Computed values

HSE06 on r2SCAN geometries run on In-Ga-Zn oxide (amorphous, 1:1:4 metal atomic ratio), O atom (bonded to 1 In and 4 Zn; to 1 In and 3 Zn without the defect; 2.95 Å from the defect) at interstitial H (charge +1; as a hydroxyl; nearest metals Zn at 2.4 Å, In at 2.5 Å, Zn at 2.5 Å, In at 2.6 Å and Zn at 2.7 Å) (remark: such values missed their lab check; a learned potential made the glass; includes a lasting rearrangement of the glass) finished: quadrupole coupling C_Q of ¹⁷O = 2.41 MHz